According to DFT (r2SCAN), orthorhombic Co2FeMnSi6 (Immm, no. 71) has a rigidity modulus of 98 GPa and a Young's modulus of 254 GPa.
At the DFT (r2SCAN) level, cubic C8Ti7W (P4_332, no. 212) shows a rigidity modulus of 211 GPa and a Young's modulus of 506 GPa.
According to DFT (PBEsol), monoclinic C3Ga2Ge4Ti4V2 (C2/c, no. 15) has a rigidity modulus of 96 GPa and a Young's modulus of 238 GPa.
According to DFT (r2SCAN), CaCdHf2O6 (R3) has a rigidity modulus of 82 GPa and a Young's modulus of 214 GPa.
According to DFT (r2SCAN), monoclinic Lu3O7Ta (P2_1/c, no. 14) has a rigidity modulus of 88 GPa and a Young's modulus of 225 GPa.
At the DFT (r2SCAN) level, tetragonal AgHg3Pd4 (P4/mmm, no. 123) shows a rigidity modulus of 38 GPa and a Young's modulus of 105 GPa.
At the DFT (r2SCAN) level, Ti3ZnC (Pm-3m) shows a rigidity modulus of 117 GPa and a Young's modulus of 282 GPa.
According to DFT (r2SCAN), monoclinic Cd3Cl4F2H12I6O3 (Cm, no. 8) has a rigidity modulus of 5 GPa and a Young's modulus of 14 GPa.
According to r²SCAN+rVV10, rhombohedral In2MgTe3 (R3m, no. 160) has a rigidity modulus of 9 GPa and a Young's modulus of 25 GPa.
According to DFT (r2SCAN), hexagonal LaLiNi (P-62m, no. 189) has a rigidity modulus of 16 GPa and a Young's modulus of 43 GPa.
According to DFT (r2SCAN), Lu3Bi(BO3)4 (R3) has a rigidity modulus of 44 GPa and a Young's modulus of 116 GPa.
According to DFT (r2SCAN), cubic Hf2MnN4 (Fd-3m, no. 227) has a rigidity modulus of 82 GPa and a Young's modulus of 214 GPa.